Compound & Space group & Theory & Result \\
\hline
MnI$_{2}$·2H$_{2}$O & Pmm2 & r2SCAN+rVV10 & volume per atom 16.7 A^3/atom \\
MnPdF$_{6}$ & P2$_{1}$/c & r2SCAN+U & ΔE$_{f}$ -2.13 eV per atom \\